Calculations on interstitial hydrogen paired with magnesium incorporated on the aluminum sublattice (H_i–Mg_Al) in alpha-aluminum(III) oxide [R-3c] (M_tot = 1 μ_B at q = +1, M_tot = 0 μ_B at q = 0, metastable state at q = +1) with HSE (remark: one charge is never the lowest (negative U)) yield a configuration coordinate displacement ΔQ for the +1/0 transition of 1.86 amu^½ Å and a maximum displacement of any atom between the q = +1 and q = 0 geometries of 0.24 Å.